Simulation summary

L10 CoPt, Pd$_{Pt}$, 1/16 substitution by PBEsol+DMFT => maximum PM-phase persistent d-shell moment 1.291 μB, instantaneous d-shell moment (maximum over sites) 1.804 μB